First-principles data

Task: estimate the DFT-PBE result for Cs1 Fe1 Ge1 O4 (Cm, no. 8).
Answer: formation energy from the elements -1.56 eV/atom